First-principles data

compound; space group; functional; average nearest-neighbor distance at the 6-coordinate Zr site [Å]
ZrSeTe; C2/m; rVV10; 2.831
Hf₂ZrSe₄Te₂; C2/m; r2SCAN+D3(BJ); 2.693
Hf3Zr2N5; C2/m; r²SCAN; 2.315
CrTa₄ZrB₆; P2/m; r²SCAN; 2.328
VZr₂SSe₅; Cm; rev-vdW-DF2; 2.657
BaZrS₄; C2/c; HSE06; 2.576
Zr2S2SeTe; Cm; r2SCAN+rVV10; 2.685
ZrTiSSe₃; Pm; r2SCAN+rVV10; 2.650